Calculated properties

Crystal, Case, Functional, Remark, Mean nearest-neighbor distance of Mg [Å], Shortest nearest-neighbor distance of Mg [Å], Longest nearest-neighbor distance of Mg [Å], Displacement of Mg from the lattice site [Å], Mean nearest-neighbor distance of the replaced atom in the undoped host [Å]
GaN (space group P63mc) doped with 1.2×10²¹ cm⁻³ Mg (2.78% of the Ga sublattice), "neutral impurities periodically arranged on sites of 3m symmetry, cell dimensions from r2SCAN for the undoped crystal", DFT-r2SCAN, not checked against measurements, 2.028, 2.026, 2.033, 0.01, 1.948